According to r2SCAN+rVV10, Ag2BiSe4Y [R-3m] has a mass density of 7.16 g/cm3, a decomposition energy (negative if stable) of 18 meV atom⁻¹ and an atomisation energy per atom of 3.87 eV/atom.
According to r2SCAN, Co2CsO8P2 [I-4] has a mass density of 2.95 g/cm3, a decomposition energy (negative if stable) of 41 meV atom⁻¹ and an atomisation energy per atom of 5.05 eV/atom.
According to r2SCAN+rVV10, ThTe2 [P-3m1] has a mass density of 6.74 g/cm3 and an atomisation energy per atom of 5.13 eV/atom.
According to r2SCAN+rVV10, Rb2Tl2Al3F13 [P2/m] has a mass density of 4.80 g/cm3 and an atomisation energy per atom of 4.83 eV/atom.
At the PBE level, Cu2La2O5 [Pbam] shows a mass density of 7.04 g/cm3, a decomposition energy (negative if stable) of 49 meV atom⁻¹ and an atomisation energy per atom of 5.57 eV/atom.
According to r2SCAN, AgLaLiZn [F-43m] has a mass density of 5.83 g/cm3, a decomposition energy (negative if stable) of 89 meV atom⁻¹, an atomisation energy per atom of 2.64 eV/atom and a total density of states (TDOS) at E_F of 1.05 per eV per atom.
At the r2SCAN+rVV10 level, P2Si [C2] shows a mass density of 2.64 g/cm3, a decomposition energy (negative if stable) of 150 meV atom⁻¹ and an atomisation energy per atom of 3.99 eV/atom.
According to r2SCAN, TlCdBr3 [Pnma] has a mass density of 6.04 g/cm3, a decomposition energy (negative if stable) of -12 meV atom⁻¹ and an atomisation energy per atom of 2.48 eV/atom.